Compound & Symmetry & System & Theory & Remark & Result \\
\hline
MnPtPdNi & Pmmm & +3.6% shear strain between [001] and [100] & PW91 & - & D(E) averaged from about 0.2 eV below to about 0.2 eV above E$_F$ 0.883 states/eV per atom; mean Fermi speed 3.435 10⁵ m/s; spin polarisation in the vicinity of the Fermi level -20.60 %; largest atomic spin magnetic moment 3.855 μ_B; strain energy per atom 6.213 meV/atom; shear stress component 3.882 GPa \\
Co$_4$YCeSi$_4$ & C2/m & +2% biaxial strain in the (001) plane & rVV10 & doubtful & D(E) averaged from about 0.2 eV below to about 0.2 eV above E$_F$ 0.780 states/eV per atom \\
La2CoSnO6 & P4/mmm & at 6 GPa & vdW-DF-C09 & doubtful: the k-mesh, or the interpolation on it, may be too coarse & D(E) averaged from about 0.2 eV below to about 0.2 eV above E$_F$ 0.169 states/eV per atom; spin polarisation in the vicinity of the Fermi level -20.56 % \\
MoTiTe$_4$ & - & freestanding sheet & rev-vdW-DF2 & - & D(E) averaged from about 0.2 eV below to about 0.2 eV above E$_F$ 0.672 states/eV per atom \\
NiMo$_3$ & Pm$\bar{3}$m & - & PW91 & - & D(E) averaged from about 0.2 eV below to about 0.2 eV above E$_F$ 0.805 states/eV per atom; mean Fermi speed 5.426 10⁵ m/s \\
Bi$_2$Hg$_3$ & Pn$\bar{3}$m & - & r²SCAN & - & D(E) averaged from about 0.2 eV below to about 0.2 eV above E$_F$ 0.559 states/eV per atom \\
B1 ZrN & - & - & revPBE & - & D(E) averaged from about 0.2 eV below to about 0.2 eV above E$_F$ 0.328 states/eV per atom; mean Fermi speed 10.28 10⁵ m/s \\
NbScSb$_2$Cl$_2$ & P$\bar{6}$m2 & - & WC & - & D(E) averaged from about 0.2 eV below to about 0.2 eV above E$_F$ 0.768 states/eV per atom \\
MoCrC$_2$ & R$\bar{3}$m & +2% biaxial strain in the (0001) plane, other dimensions held & LDA & - & D(E) averaged from about 0.2 eV below to about 0.2 eV above E$_F$ 0.511 states/eV per atom; mean Fermi speed 3.725 10⁵ m/s; spin polarisation in the vicinity of the Fermi level 25.19 %; largest atomic spin magnetic moment 2.047 μ_B \\
Co$_2$PdFe & I4/mmm & - & LDA & - & D(E) averaged from about 0.2 eV below to about 0.2 eV above E$_F$ 1.067 states/eV per atom; mean Fermi speed 2.991 10⁵ m/s; spin polarisation in the vicinity of the Fermi level -69.45 %; largest atomic spin magnetic moment 2.669 μ_B \\
CoPt2Ni & R3m & - & AM05 & - & D(E) averaged from about 0.2 eV below to about 0.2 eV above E$_F$ 1.121 states/eV per atom; mean Fermi speed 3.617 10⁵ m/s; spin polarisation in the vicinity of the Fermi level -57.53 %; largest atomic spin magnetic moment 1.962 μ_B \\
NiCo$_3$Fe$_4$ & Cmmm & -1.5% biaxial strain in the (001) plane, other dimensions held & WC & - & D(E) averaged from about 0.2 eV below to about 0.2 eV above E$_F$ 1.007 states/eV per atom; spin polarisation in the vicinity of the Fermi level -71.59 %; largest atomic spin magnetic moment 2.646 μ_B \\
L12 AuCu3 & Pm-3m & - & PBE & - & D(E) averaged from about 0.2 eV below to about 0.2 eV above E$_F$ 0.271 states/eV per atom; mean Fermi speed 8.622 10⁵ m/s; unscreened plasma energy averaged over polarisation directions 7.346 eV; ρ$_{0λ}$ averaged over transport directions 9.244 10⁻¹⁶ Ω m² \\
SrTiSi2 & Pmc21 & at 4 GPa & PBE & - & D(E) averaged from about 0.2 eV below to about 0.2 eV above E$_F$ 0.816 states/eV per atom \\
ordered Hf$_{0.5}$Zr$_{0.5}$BiI$_{0.5}$Cl$_{0.5}$ & - & freestanding sheet & optB88-vdW & - & D(E) averaged from about 0.2 eV below to about 0.2 eV above E$_F$ 0.500 states/eV per atom \\
SrCaAl2O6 & P4/mmm & at 9 GPa & SCAN & - & D(E) averaged from about 0.2 eV below to about 0.2 eV above E$_F$ 0.599 states/eV per atom \\